compound, space group, case, theory, result
cubic ordered Mg0.25Cd0.75Se, "P-43m, No. 215", -, hybrid DFT (HSE06), computed band gap 2.04 eV
trigonal La-Zn compound La2Zn3, "P-3m1, No. 164", fixed Sr2Zn3 cell, DFT (r2SCAN), mean distance to the nearest neighbour 2.796 Å; mean distance from the La site to its 7 nearest neighbours 3.311 Å